Computed values

| crystal | symmetry | theory | remark | result |
|---|---|---|---|---|
| monoclinic Mg2V4O9 | C2/c | DFT (r2SCAN) | - | max. atomic moment 1.25 Bohr magnetons; volume magnetization μ_0M 0.00 T |
| Er5Rh2O12 | C2/m | DFT (r2SCAN) | 4f moments left out; the magnetic order is undecided | max. atomic moment 0.70 Bohr magnetons; volume magnetization μ_0M 0.15 T; energy of the lowest non-ferromagnetic order relative to the ferromagnetic state 0.0 meV per magnetic atom |